La$_{2}$BeO$_{4}$ (space group Pnma, #62) / r2SCAN meta-GGA / mass density 5.45 g/cm3 / decomposition energy (negative if stable) 20 meV/atom / cohesive energy 6.75 eV/atom
Sn4As3Se (space group I4/mmm) / GGA-PBEsol / mass density 6.75 g/cm3 / decomposition energy (negative if stable) 18 meV/atom / N(E$_{F}$) 0.36 per eV per atom
Mo$_{4}$N$_{3}$H (space group P6$_{3}$/mmc, #194) / GGA-PBEsol / mass density 9.16 g/cm3 / decomposition energy (negative if stable) 122 meV/atom / N(E$_{F}$) 0.60 per eV per atom
CoGaO$_{3}$ (space group C2/m, #12) / r2SCAN meta-GGA / mass density 6.04 g/cm3 / decomposition energy (negative if stable) 58 meV/atom / cohesive energy 4.87 eV/atom
ScInMoO$_{6}$ (space group Pnc2, #30) / r2SCAN meta-GGA / mass density 5.50 g/cm3 / decomposition energy (negative if stable) 57 meV/atom / cohesive energy 5.71 eV/atom
LaFeC (space group P4$_{2}$/mmc, #131) / r2SCAN meta-GGA / mass density 6.20 g/cm3 / decomposition energy (negative if stable) 92 meV/atom / cohesive energy 5.51 eV/atom / N(E$_{F}$) 0.15 per eV per atom
BaCN2 (space group Pnma) / r²SCAN+rVV10 / mass density 3.83 g/cm3 / decomposition energy (negative if stable) 25 meV/atom / cohesive energy 5.84 eV/atom [expt.: BaCN2 (orthorhombic, Pn21a or Pnma): density 3.11 g/cm³ (single crystal, X-ray density, X-ray diffraction)]
SiS2 (space group P-4m2) / r²SCAN+rVV10 / mass density 2.42 g/cm3 / decomposition energy (negative if stable) 60 meV/atom / cohesive energy 4.35 eV/atom [expt.: SiS2 (Ibam): cohesive energy 4.21 eV per atom (heats of formation); SiS2 (orthorhombic, Ibam): density 2.02 g/cm³]
Ni$_{2}$Ge$_{3}$O$_{8}$ (space group C2/m, #12) / r²SCAN+U / mass density 5.79 g/cm3 / decomposition energy (negative if stable) 78 meV/atom
BaLa$_{6}$In (space group P4/mmm, #123) / r2SCAN meta-GGA / mass density 6.04 g/cm3 / cohesive energy 3.65 eV/atom / N(E$_{F}$) 0.966 per eV per atom
Nb$_{3}$N$_{4}$ (space group Pm$\bar{3}$m, #221) / r2SCAN meta-GGA / mass density 7.04 g/cm3 / decomposition energy (negative if stable) 139 meV/atom / cohesive energy 6.56 eV/atom / N(E$_{F}$) 0.24 per eV per atom
Co$_{2}$Mn$_{5}$O$_{8}$ (space group P2$_{1}$, #4) / r²SCAN+U / mass density 4.37 g/cm3 / decomposition energy (negative if stable) 182 meV/atom
GaAl4As5 (space group P3m1) / r²SCAN+rVV10 / mass density 4.04 g/cm3 / decomposition energy (negative if stable) 3 meV/atom / cohesive energy 3.90 eV/atom
Li$_{3}$Ti$_{4}$NiPt$_{3}$In$_{3}$Sn (space group Cm, #8) / r²SCAN+rVV10 / mass density 9.11 g/cm3 / decomposition energy (negative if stable) 35 meV/atom / cohesive energy 4.63 eV/atom
GeTe$_{2}$O$_{8}$ (space group Cc, #9) / r²SCAN+rVV10 / mass density 5.37 g/cm3 / decomposition energy (negative if stable) 48 meV/atom / cohesive energy 4.10 eV/atom
CaCu$_{2}$NiV$_{2}$O$_{8}$(OH)$_{2}$ (space group P2$_{1}$, #4) / r2SCAN meta-GGA / mass density 4.25 g/cm3 / cohesive energy 5.05 eV/atom
Cs$_{4}$PrDy$_{2}$BiS$_{8}$ (space group C2/m, #12) / r2SCAN meta-GGA / mass density 5.03 g/cm3 / decomposition energy (negative if stable) 4 meV/atom
Sr$_{2}$CaP$_{2}$ (space group Cmc2$_{1}$, #36) / r²SCAN+rVV10 / mass density 3.10 g/cm3 / decomposition energy (negative if stable) 23 meV/atom / cohesive energy 3.93 eV/atom
orthorhombic RbK2InAs2 (space group Cmce, orthorhombic) / r²SCAN+rVV10 / mass density 3.72 g/cm3 / decomposition energy (negative if stable) 26 meV/atom / cohesive energy 2.49 eV/atom
Ba$_{2}$In$_{4}$AsP$_{3}$ (space group P3m1, #156) / r²SCAN+rVV10 / mass density 5.30 g/cm3 / decomposition energy (negative if stable) 10 meV/atom / cohesive energy 3.64 eV/atom
Ti3Nb2N4 (space group P-3m1) / r2SCAN meta-GGA / mass density 6.56 g/cm3 / decomposition energy (negative if stable) 51 meV/atom / cohesive energy 6.70 eV/atom / N(E$_{F}$) 0.39 per eV per atom
AgCl (space group P6$_{3}$/mmc, #194) / r2SCAN meta-GGA / mass density 4.70 g/cm3 / decomposition energy (negative if stable) 38 meV/atom / cohesive energy 2.69 eV/atom [expt.: AgCl (Fm-3m): cohesive energy 127 kcal/mol (six-coordinate structure); AgCl (cerargyrite, Fm-3m): density 5.56 g/cm³ (given as specific gravity)]
CsLiYTe3 (space group Cmcm) / optB86b-vdW / mass density 4.88 g/cm3 / decomposition energy (negative if stable) 101 meV/atom / N(E$_{F}$) 0.81 per eV per atom
A15 Ta / r2SCAN meta-GGA / mass density 16.24 g/cm3 / cohesive energy 7.94 eV/atom / N(E$_{F}$) 0.479 per eV per atom [expt.: Ta (Im-3m): density 16.6 g/cm³ (bulk), cohesive energy 8.1 eV per atom (0 K)]